First-principles data

TaBiBa2O6 (space group P4/mmm) by RPBE => density of states within about 0.2 eV of the Fermi level 0.087 states/eV per atom
Co2TaTi (space group Pmm2) by GGA-PBE => density of states within about 0.2 eV of the Fermi level 0.990 states/eV per atom, mean Fermi velocity 2.605 10⁵ m/s